Calculated properties

Co3FeN4 (I-42m) / r²SCAN / energy of formation: 0.07 eV per atom
Li6MnV3(PO4)6 (P1) / r²SCAN+U / energy of formation: -2.57 eV per atom
Rb$_{2}$NaRh$_{3}$F$_{12}$ (R$\bar{3}$m) / r²SCAN / energy of formation: -2.25 eV per atom
Zr2Ti4In3 (C2/m) / r²SCAN / energy of formation: -0.20 eV per atom
Cs3KIn2Cl6 (C2/m) / r²SCAN+rVV10 / energy of formation: -1.83 eV per atom
Na3NdTm2Te6 (C2/m) / r²SCAN+rVV10 / energy of formation: -1.55 eV per atom
Rb$_{3}$OsO$_{5}$ (Cmcm) / r²SCAN / energy of formation: -1.57 eV per atom
MgMnAu$_{4}$ (P4/mmm) / r²SCAN / energy of formation: -0.38 eV per atom
Sr$_{2}$AgGa (P2$_{1}$/m) / r²SCAN / energy of formation: -0.35 eV per atom
SrSiAs2 (C2/c) / r²SCAN+rVV10 / energy of formation: -0.77 eV per atom
LiBaP (P-6m2) / r²SCAN+rVV10 / energy of formation: -1.08 eV per atom
Cr19S30 (P-1) / r²SCAN / energy of formation: -0.98 eV per atom